Computed values

[DFT-LDA] MoSSe (P-3m1, #164), sheet, number of layers: 1 (remark: doubtful): electron affinity = 3.71 eV
[GGA-PBEsol] Cr2SOBr2, sheet (remark: doubtful): electron affinity = 5.27 eV
[HSE06@PBE] BiTeCl (P63mc), sheet, 3 layers (remark: doubtful): electron affinity = 6.25 eV
[HSE06@PBE] magnesium oxide, (0001) film, roughly 11 Å in thickness, outermost Mg sites occupied by Zn: electron affinity = 3.57 eV
[PBE+D3(BJ)] ordered AlTe0.5Se0.5, sheet (remark: doubtful): electron affinity = 3.61 eV
[r²SCAN] zinc-blende HgSe (F-43m), (110) surface, 8.7 Å film: electron affinity = 4.71 eV
[PBE+D3] ZnSnO3 (C2/m), (100) surface, 19.0 Å film: electron affinity = 5.61 eV
[DFT-LDA] PdTa2N3Br3 (Cm, #8), sheet, number of layers: 1 (remark: doubtful): electron affinity = 5.54 eV
[HSE06@PBE] RbGaF4, (100) film, about 7 Å thick (on the ordered crystal's own axes): electron affinity = 2.60 eV
[PBEsol+D3(BJ)] ordered Ge0.5Si0.5O2 (Cmmm, #65), (1 0 0) face, 12.3-Å-thick slab: electron affinity = 5.64 eV
[r²SCAN] tetragonal zircon bismuth vanadate, (1 1 0) face, 10.3-Å-thick slab: electron affinity = 5.14 eV
[PBE0@PBE] ordered Ge0.25Si0.75 (R3m, #160), (11-20) face, H-terminated 7.8 Å slab: electron affinity = 2.90 eV